Task: estimate the hybrid DFT (HSE06) result for a film with its surfaces parallel to the (110) planes of ordered Rb0.2K0.8F (~11 Å thick ({321} of the parent cubic lattice), outermost K replaced by Tl).
Answer: CBM depth below vacuum 1.1 eV